Simulation summary

Calculations on TaTiHfN₃ (P3m1, No. 156) with SevenNet-l3i5 (machine-learned potential) yield a lowest zone-centre optic mode frequency (negative when imaginary) of 79.78 cm⁻¹.
With DFT-PBE, we obtain for cubic PbCsBr₃ (Pm-3m, No. 221) a Poisson's ratio from the Hill-averaged bulk and shear moduli of 0.313, a longitudinal wave velocity of the polycrystalline aggregate of 2.574 km/s, a polycrystalline shear wave velocity of 1.344 km/s and a θD from the mean sound velocity of 127.4 K.
Calculations on LiNiO2 (C2/m) (at 10 GPa) with DFT-PBE yield a near-Fermi-level density of states (DOS, window half-width ≈ 0.2 eV) of 0.609 states/eV per atom, a mean magnitude of the group velocity on the Fermi surface of 1.650 10⁵ m/s, a degree of spin polarisation around EF of 100 % and a highest spin moment of any atom of 0.779 μB.
Calculations on Ga2NP (P3m1) with r2SCAN+rVV10 (remark: doubtful: it includes the strain energy of another functional's geometry) yield an E_f of -0.32 eV per atom.
With PBE+U, we obtain for MnIn₃Sr₂O₈ (P2₁, No. 4) a mean atomic volume of 15.4 Å3/atom.
With GFN1-xTB (tight binding), we obtain for Ga₄SbP₄As (R3m, No. 160) (remark: without LO-TO splitting) a top zone-centre optical mode of 340 cm⁻¹.
With DFT-PBEsol, we obtain for In2GaAlSb4 (Pmm2) (+1% biaxial strain in the (001) plane) a mean atomic volume of 32.0 Å3/atom.
Calculations on CoFeB₂ (Pmc2₁, No. 26) (-2.4% biaxial strain in the (001) plane) with SCAN yield a near-Fermi-level density of states (DOS, window half-width ≈ 0.2 eV) of 0.326 states/eV per atom, a degree of spin polarisation around EF of -45.78 % and a highest spin moment of any atom of 1.504 μB.
With SevenNet-0 (machine-learned potential), we obtain for MgLaLiP₂ (Pmmm, No. 47) (remark: doubtful: it relaxed to a cell whose proportions differ from the given one's by over 8%) a mean atomic volume of 19.9 Å3/atom.
With DFT-PBE, we obtain for wurtzite AlP (P63mc) (+1% biaxial strain in the (0001) plane) a lowest zone-centre optic mode frequency (negative when imaginary) of 105.1 cm⁻¹.
With PET-MAD-S 1.6 (machine-learned potential), we obtain for TaTi (Cmmm, No. 65) (remark: doubtful: it relaxed to a cell whose proportions differ from the given one's by over 8%) an E_f of 0.06 eV per atom.
Calculations on NiCo₄Si₁₀ (R-3m, No. 166) (+2.4% biaxial strain in the (10-10) plane, other dimensions held) with DFT (LDA) yield a near-Fermi-level density of states (DOS, window half-width ≈ 0.4 eV) of 0.297 states/eV per atom and a mean in-plane stress σ∥ (positive = tensile) of 9.766 GPa.